Computed values

GeSi3(110) slab in I-42d, 3.9 Å film with H-terminated surfaces by HSEsol+SOC -> calculated lowest direct bandgap 2.808 eV
BiSc2Te(11-20) slab in R-3m, thickness t = 4.2 Å by PBEsol -> DOS near EF (about ±0.2 eV) 0.861 states/eV per atom
HfZrTiS6, Cl substituting for S (next to 2 Hf and 1 Zr) in a sheet, 3.33% Cl by HSE06 -> electron affinity (EA) 5.15 eV
Ni2PtCo3(001) slab in I41/amd, thickness t = 15.8 Å by PET-OMat-S (machine-learned potential) -> surface energy σ 2.51 J m-2